half-Heusler LiZnAs (F$\bar{4}$3m), (110) surface plane, 12.5-Å-thick slab; HSE06; surface formation energy 0.54 J/m^2
Rb$_{3}$TeF (Pm$\bar{3}$m); PBEsol; Hill-averaged shear modulus G$_{H}$ 12.83 GPa; modulus of elasticity (Hill average) 31.79 GPa; elastic stiffness constant C$_{11}$ 41.43 GPa; elastic stiffness constant C$_{12}$ 9.77 GPa; elastic stiffness constant C$_{44}$ 11.14 GPa; Poisson's ratio (Voigt–Reuss–Hill average) 0.239
Au$_{4}$In$_{10}$Bi (P$\bar{1}$); HSE06; mean density of states in a window of roughly ±0.4 eV centred on E$_{F}$ 0.318 states/eV per atom
WPd$_{4}$ (R$\bar{3}$m); r²SCAN+SOC; calculated energy band gap 0.00 eV